Calculated properties

Formula, Symmetry, Case, Method, Remark, Result
Fe₅Co₃, P4/mmm, "Ga_{Co} defect (site 1 of 2), 1 in 12", PBEsol+DMFT, -, maximum dynamically screened moment of a d shell in the paramagnetic state 2.156 Bohr magnetons; largest instantaneous d-shell magnetic moment 2.529 Bohr magnetons
Nb₆CuAsP, P6̄, -, PBEsol+DMFT, -, maximum dynamically screened moment of a d shell in the paramagnetic state 0.131 Bohr magnetons; largest instantaneous d-shell magnetic moment 1.742 Bohr magnetons; effective mass enhancement 1.113
MgCo₂O₃, Immm, -, PBEsol+DMFT, not the ground state, maximum dynamically screened moment of a d shell in the paramagnetic state 2.873 Bohr magnetons; largest instantaneous d-shell magnetic moment 2.894 Bohr magnetons
Mg15Mn, P-6m2, -, PBEsol+DMFT, -, maximum dynamically screened moment of a d shell in the paramagnetic state 3.133 Bohr magnetons; largest instantaneous d-shell magnetic moment 3.265 Bohr magnetons
trivanadium tetrasulfide(110) surface, C2/m, 9.2 Å film, PBEsol+DMFT, not the ground state, maximum dynamically screened moment of a d shell in the paramagnetic state 1.854 Bohr magnetons; largest instantaneous d-shell magnetic moment 2.406 Bohr magnetons
full-Heusler MnFe₂Si, -, "Mg_{Fe} defect, 1 in 16", PBEsol+DMFT, -, maximum dynamically screened moment of a d shell in the paramagnetic state 2.753 Bohr magnetons; largest instantaneous d-shell magnetic moment 3.073 Bohr magnetons
SrNi₂Mg₃, P6/mmm, -, PBEsol+DMFT, -, maximum dynamically screened moment of a d shell in the paramagnetic state 0.047 Bohr magnetons; largest instantaneous d-shell magnetic moment 0.840 Bohr magnetons; effective mass enhancement 1.126
AgNi₂GaF₈(100) surface, Cmmm, 10.0 Å film, PBEsol+DMFT, -, maximum dynamically screened moment of a d shell in the paramagnetic state 1.948 Bohr magnetons; largest instantaneous d-shell magnetic moment 1.962 Bohr magnetons